Calculated properties

Ge2N2O (space group Cmc2_1), (010) surface plane, 11.6 Å thick / PBEsol / computed bandgap energy: 1.8 eV